Simulation summary

LuAl<sub>3</sub>O<sub>6</sub> (No. 8), V<sub>Al</sub><sup>0</sup> (site 2 of 3), 30-atom supercell, referenced to the pure elements; GGA-PBE; E<sub>f</sub> 11.74 eV
Hg3Zn2SeTe4 (Cm); GGA-PBE (remark: without LO-TO splitting); highest optical phonon frequency at Γ 170 cm⁻¹
NaAlSi, (100) film, about 8 Å thick; LDA (remark: doubtful: the gap is so narrow that the bands may be crossed or inverted); calculated bandgap energy 0.03 eV
Al<sub>2</sub>NP (No. 160), V<sub>N</sub><sup>0</sup>, 28 atoms/cell; GGA-PBE; mean outward relaxation of the nearest neighbours around the defect 0.081 angstrom; largest displacement of a host atom 0.497 angstrom
HfSn<sub>2</sub>SiO<sub>8</sub> (No. 47); MACE-MPA-0 (machine-learned potential); V/N 11.6 Å3/atom
Rb<sub>2</sub>TeCl<sub>6</sub> (No. 225); LDA; ΔE<sub>f</sub> -1.49 eV atom⁻¹; vs experiment: formation enthalpy = -1237 kJ/mol (single crystal, 298 K)
Ti, (001) film, ca. 12 Å thick, outermost titanium exchanged for silver; LDA; calculated bandgap energy 0.00 eV
Ti<sub>3</sub>Co<sub>3</sub>Ge<sub>2</sub>Si (No. 174); RPBE (remark: doubtful: it includes the strain energy of another functional's geometry); ΔE<sub>f</sub> -0.59 eV atom⁻¹
Cd<sub>3</sub>Zn<sub>3</sub>S<sub>5</sub>Se (No. 156), V<sub>Zn</sub><sup>0</sup> (next to 3 S and 1 Se), 36 atoms/cell; PBE+D3 (remark: doubtful: the moment doesn't fit the electron count, so bands are partly filled on this k-mesh); total spin moment per cell 0.888 Bohr magnetons; highest spin magnetic moment among all atomic sites 0.171 Bohr magnetons
(001) MoAlB MAB phase surface, film thickness 7.7 Å; GGA-PBE; workfunction 4.37 eV
alpha-MoO<sub>3</sub>, sheet, 2-layer slab; optB88-vdW; ionization potential (IP) 8.75 eV; vs experiment: MoO3 (Pnma): ionisation energy = 9.5 eV
BaSc<sub>2</sub>B<sub>2</sub>O<sub>7</sub> (No. 155); GGA-PBEsol; stiffness matrix element C44 7.16 GPa; highest zone-center phonon frequency of the computed cell 1226 cm⁻¹; Voigt-Reuss-Hill Poisson ratio ν<sub>VRH</sub> 0.401; polycrystalline P-wave velocity 5.816 km/s; transverse acoustic velocity v<sub>T</sub> in polycrystalline form 2.370 km/s; Debye temperature Θ<sub>D</sub> from the average sound velocity 307.8 K